First-principles data

Task: estimate the r²SCAN ΔSCF on HSE06 geometries result for an Al atom (bonded to 5 O at 1.80 to 1.91 Å; 3.9 Å into the amorphous Al2O3 from the interface) in a stack of orthorhombic Hf0.5Zr0.5O2(100) on amorphous Al2O3 (remark: atoms' shifts narrowly missed their lab check; one small model of the interface; the alloy is an ordered stand-in; the frozen core made Al's shifts 12% off in test molecules).
Answer: Al 2p BE shift (reference: mean peak position inside the amorphous Al₂O₃ film) -0.27 eV

Q: What does r²SCAN ΔSCF give for the oxygen-oxygen pair (Oᵢ–Oᵢ) in α-alumina [No. 167] (charge 0, atom: Al with 6 O at 1.80 to 2.10 Å, 1.8 Å from the defect) (remark: such values missed their lab check, which had only other elements)?
A: The Al 2p XPS chemical shift relative to the defect-free host is -0.43 eV, the initial-state Al 2p binding-energy shift with respect to the pristine crystal is -0.43 eV and the final-state relaxation contribution to the Al 2p BE shift from the perfect-lattice value is 0.00 eV.

Task: estimate the LAK ΔSCF on r²SCAN geometries result for an Al atom (bonded to 4 O at 1.80 to 1.96 Å and 2 Mo at 2.70 to 2.78 Å; 1.6 Å from the defect's centre; 2.4 Å into the amorphous Al2O3 from the electrode's outer plane) at an O vacancy (1.2 Å outside the electrode's outer plane) in a stack of metal-insulator-metal stack (amorphous Al₂O₃, Mo(110) electrodes, O excess of 6.2 atoms/nm²) (remark: atoms' shifts narrowly missed their lab check; one small model of the interface; the stack has a lower, rebuilt form; the frozen core made Al's shifts 12% off in test molecules).
Answer: Al 2p chemical shift relative to the same atom in the absence of the defect -0.82 eV

Q: What does HSE06 ΔSCF give for an Al atom (bonded to 4 O at 1.82 to 2.05 Å; 1.8 Å from the defect's centre; 0.1 Å into the amorphous Al2O3 from the interface) at an O vacancy (charge 0; 0.6 Å into the amorphous ZrO2 from the interface) in a stack of a-ZrO₂ on a-Al₂O₃ (remark: atoms' shifts narrowly missed their lab check; one small model of the interface; the frozen core made Al's shifts 12% off in test molecules)?
A: The Al 2p chemical shift relative to the same atom in the absence of the defect is -0.72 eV.